Simulation summary

Q: What does DFT (r2SCAN) give for C1 Mo2 P3 Ru2 (space group P3m1, No. 156) (under biaxial strain of +0.75% in the (0001) plane)?
A: The out-of-plane strain ε_⊥ for the (0001) orientation is -0.526 %.